DFT results

With DFT-r2SCAN, we obtain for interstitial H next to interstitial N in monoclinic HfO2 in P21/c (net spin 1 μB at charge +3 and 0 μB at charge +2, in a metastable form at charge +2) (remark: the pair isn't bound at some charges) a mass-weighted displacement ΔQ between charge states +3 and +2 of 3.46 amu^½ Å and a maximum displacement of any atom between the q = +3 and q = +2 geometries of 0.39 Å.